formula  space group  theory  theoretical electronic band gap [eV]  measured
Cu2PSe4  I-42m  r2SCAN meta-GGA  0.00  -
BaCaCrF7  P2_1/c  r2SCAN+U  4.03  -
MgZn4O5  C2/m  HSE06 hybrid DFT  3.21  Zn0.8Mg0.2O (alloy, wurtzite, P63mc): optical gap 3.75 eV (film, 300 K, nominal composition, Mg fraction 0.1725 by EDX, Tauc plot of absorption)
Mg2Zn3SeS4  I-4m2  DD-RSH-CAM with spin-orbit coupling  4.24  -
MgZn2P2  P-3m1  an optimally tuned hybrid with spin-orbit coupling  1.22  -
Li2PtGa  F-43m  r2SCAN meta-GGA  0.00  -
MgGa2SnN4  Pmn2_1  HSE06 hybrid DFT  2.60  -
K3Lu(PO4)2  P-3  r2SCAN0  8.07  -
NiCoO3  R-3  r2SCAN meta-GGA  0.00  -
Mn5PdS8  F-43m  r2SCANh  0.00  -
Cs2Ce2Te5  Cmce  HSE06 hybrid DFT  0.77  -
SrSnTeO6  P312  an optimally tuned hybrid with spin-orbit coupling  5.75  -
Sr4Nb2O9  P-3c1  G0W0 with spin-orbit coupling  6.08  -
Cd2CP2O6Cl2·5H2O  P-1  DD-r2SCANH with spin-orbit coupling  7.74  -
ZrSn(BO3)2  R-3  r2SCANh  4.49  -
platinum(II) sulfate  C2/c  HSE06 hybrid DFT  3.66  -
MgZnSi2P4  I-4  DD-r2SCANH with spin-orbit coupling  2.16  -
β-Gd2B4O9  -  HSE06 hybrid DFT  7.21  -
Mg6Ni16Ge7  Fm-3m  r2SCAN meta-GGA  0.00  -
Cu2HgSiTeS3  Cm  HSE06 hybrid DFT  1.24  -
Ca2YNbO6  P2_1/c  evGW0  5.94  -
Sc3TaRh4  Im-3m  r2SCAN meta-GGA  0.00  -
ScSnH  P-6m2  HSE06 hybrid DFT  0.00  -
orthorhombic GdVO3  -  r2SCAN+U  0.88  -
YCu4Si3  P4/mmm  r2SCAN meta-GGA  0.00  -
Cu2CdSiTeS3  Cm  HSE06 hybrid DFT  1.74  -
InSe3  P1  G0W0 with spin-orbit coupling  1.60  -
LaZnPO  P4/nmm  evGW0  1.85  band gap 1.5 eV (approximate)
AlSiSe3  P-31m  DD-r2SCANH with spin-orbit coupling  3.02  -
Mg5Tl2  Ibam  r2SCAN meta-GGA  0.00  -
Ca4Nb6O19  I23  HSE06 hybrid DFT  3.53  -
In2HfS3  P2_1/m  HSE06 hybrid DFT  0.39  -